Pt7Cu intermetallic [Fm-3m, #225] by r2SCAN+SOC → formation energy -0.07 eV/atom
Sn3SSe2 [Immm, #71] by DFT (LDA) (remark: doubtful: it includes the strain energy of another functional's geometry) → formation energy -0.44 eV/atom
Ti3Sn intermetallic [Pm-3m, #221] by DFT-PBE → formation energy -0.26 eV/atom
BaCo2SbAsO8 [R3, #146] by DFT-PBE → formation energy -1.39 eV/atom
Pb5C4Ge [P3m1, #156] by rev-vdW-DF2 → formation energy 1.30 eV/atom
hafnium tin platinum selenide HfSnPtSe6 [P3m1, #156] by DFT-r2SCAN (remark: doubtful: it includes the strain energy of another functional's geometry) → formation energy -0.79 eV/atom
ordered InSb0.25P0.75 [P-43m, #215] by PET-OMAD-S (machine-learned potential) → formation energy -0.14 eV/atom
SnPt2Te6 [P-3m1] by PET-OMat-S (machine-learned potential) (remark: doubtful: it includes the strain energy of another functional's geometry) → formation energy -0.31 eV/atom
Bi2Te3-type In2Te3 [R-3m, #166] by PBE+rVV10L (remark: doubtful: it includes the strain energy of another functional's geometry) → formation energy -0.23 eV/atom; vs experimental value: In2Te3 (F-43m): formation enthalpy = -191.7 kJ/mol
AlB2N2As [Cm, #8] by DFT (LDA) → formation energy -0.56 eV/atom
MgCd2Ca2HgO6 [Cm] by SevenNet-l3i5 (machine-learned potential) → formation energy -1.75 eV/atom
HfO2 [Pca21] by DFT-PBEsol (remark: doubtful: it includes the strain energy of another functional's geometry) → formation energy -3.60 eV/atom; vs experimental value: HfO2 (phase not stated): formation enthalpy = -271.5 kcal/mol (298 K)
ruthenium cobalt nickel silicide RuCo2NiSi4 [R-3m, #166] by MACE-MPA-0 (machine-learned potential) → formation energy -0.40 eV/atom
potassium thallium chloride KTlCl2 [P-3m1, #164] by DFT-PBEsol → formation energy -1.46 eV/atom
titanium silicide Ti2Si [Fd-3m, #227] by LAK (remark: doubtful: it includes the strain energy of another functional's geometry) → formation energy -0.01 eV/atom
Pb6Se5Te [P-6m2, #187] by revPBE (remark: doubtful: it includes the strain energy of another functional's geometry) → formation energy -0.46 eV/atom
InBiSTe2, nanosheet by DFT-PBE (remark: doubtful: it includes the strain energy of another functional's geometry) → formation energy -0.23 eV/atom
RuNiAl2 [P4/mmm] by DFT-PBEsol (remark: doubtful: it includes the strain energy of another functional's geometry) → formation energy -0.67 eV/atom
lithium cobalt boride LiCo6B4 [P-6m2, #187] by rSCAN (remark: doubtful: it includes the strain energy of another functional's geometry) → formation energy -0.09 eV/atom
ScSbSeTe2 [Cm] by rev-vdW-DF2 → formation energy -0.73 eV/atom
In2GaN2As [Imm2, #44] by DFT-PBEsol → formation energy -0.10 eV/atom
Pd4Al3Pb intermetallic [R3, #146] by DFT-r2SCAN → formation energy -0.65 eV/atom
aluminum arsenide AlAs [Cmcm, #63] by DFT-PBE (remark: doubtful) → formation energy -0.22 eV/atom; vs experimental value: AlAs (F-43m): formation enthalpy = -27.8 kcal/mol (298 K)
ordered Mg0.375Cd0.625O [P3m1, #156] by DFT-PBE (remark: doubtful: it includes the strain energy of another functional's geometry) → formation energy -1.47 eV/atom